CsBrF in I4/mmm, No. 139 by HSE06 hybrid DFT -> Hill shear modulus 6.66 GPa, Young's modulus E in the Hill approximation 17.66 GPa, C11 23.53 GPa, C12 10.60 GPa, C13 11.38 GPa, C33 45.09 GPa
WRu3 (100) in I4/mmm, No. 139, t_film = 3.8 Å by HSE06 hybrid DFT -> work function 4.43 eV
NiN2S2 in C2/m, neutral N vacancy, 35-atom cell by DFT-LDA (remark: doubtful) -> net spin magnetic moment per cell 0.000 μ_B, largest on-site spin moment 0.000 μ_B
NiAgAl2 in P4/mmm, No. 123, neutral point defect Ni(Ag), 32-atom simulation cell, with respect to the elemental phases by HSE06 hybrid DFT (remark: doubtful: it includes the strain energy of another functional's geometry) -> formation energy E_f -0.69 eV
TiPdNiSn (110) in F-43m, No. 216, t_film = 4.4 Å by GGA-PBEsol -> near-Fermi-level density of states (DOS, window half-width ≈ 0.2 eV) 1.001 states/eV per atom
Cs3SnPSe7 in P-1, No. 2, neutral point defect V(Cs) (9-fold site), 24-atom simulation cell, with respect to the elemental phases by SCAN+rVV10 (remark: doubtful: it includes the strain energy of another functional's geometry) -> formation energy E_f 4.05 eV
Ac3O4I in P4/mmm, No. 123, neutral point defect Xe(i), 32-atom simulation cell, with respect to the elemental phases by r2SCAN meta-GGA -> formation energy E_f 4.14 eV
Ta3TiNb10Pd2 in Pmmm, No. 47 by r2SCAN meta-GGA -> average volume per atom 17.4 A^3/atom
ScGa2AlN4 in Cmmm, neutral Sc vacancy, 32-atom cell by HSE06 hybrid DFT -> calculated largest gap near EF 1.433 eV, calculated HOMO-LUMO gap 0.000 eV
Ta2Ni3Al in P63/mmc, No. 194 by EAM (force field) -> lowest Γ-point phonon frequency excluding acoustic modes (imaginary reported as negative) 45.45 cm⁻¹
Hf3BSe3 (010) in P21/m, No. 11, t_film = 7.1 Å by HSE06 hybrid DFT (remark: doubtful) -> conduction band minimum below the vacuum level 4.11 eV
Ta2NbMo2S10 in Cm, No. 8 by r2SCAN+D3(BJ) -> formation energy per atom -1.20 eV per atom